According to r²SCAN, Ti4TaN4 in I4/m (element: O) has an average binding energy per O atom in the voids of 3.65 eV and a ΔV/V0 on O insertion of 2.5 %.